DFT results

The (112) face of FeGa2Mn (I4/mmm) (slab: large) was studied in the study of adsorption in BEEF-vdW (on RPBE's structures), where its Bayesian error estimate σ for the adsorption energy of oxygen (BEEF-vdW) equals 0.30 eV. The (100) face of As4Cd5Rb2 (Cmcm) (slab: large) was studied in the study of adsorption in BEEF-vdW (on RPBE's structures), where its Bayesian error estimate σ for the adsorption energy of oxygen (BEEF-vdW) equals 0.43 eV. The (001) face of BaPd2Se4 (P2_1/m) was studied in the study of adsorption in BEEF-vdW (on RPBE's structures), where its Bayesian error estimate σ for the adsorption energy of oxygen (BEEF-vdW) equals 0.14 eV, its BEEF-vdW uncertainty in the adsorption energy of CO equals 0.21 eV and its BEEF-vdW ensemble uncertainty in the adsorption energy difference between O and CO equals 0.17 eV. The (211) face of Ge3Y4 (I-43d) was studied in the study of adsorption in BEEF-vdW (on RPBE's structures), where its Bayesian error estimate σ for the adsorption energy of oxygen (BEEF-vdW) equals 0.41 eV. The (131) surface of ZrIr (Cmcm) was studied in the study of adsorption in BEEF-vdW (on RPBE's structures), where its Bayesian error estimate σ for the adsorption energy of oxygen (BEEF-vdW) equals 0.28 eV. The (021) face of PdSiY (Pmmn) was studied in the study of adsorption in BEEF-vdW (on RPBE's structures), where its Bayesian error estimate σ for the adsorption energy of oxygen (BEEF-vdW) equals 0.31 eV. Within the study of adsorption in BEEF-vdW (on RPBE's structures), the (10-11) face of AlB2-type yttrium diboride is found to have a Bayesian error estimate σ for the adsorption energy of oxygen (BEEF-vdW) of 0.29 eV. Within the study of adsorption in BEEF-vdW (on RPBE's structures), the (001) face of SnYZr (P4/nmm) (slab: large) is found to have a Bayesian error estimate σ for the adsorption energy of oxygen (BEEF-vdW) of 0.34 eV.